Calculated properties

MoV3O8 (Cm) | SevenNet-0 (machine-learned potential) | volume: 12.7 Å³/atom
TiMoCoAu (P4mm) | PBE | volume: 15.0 Å³/atom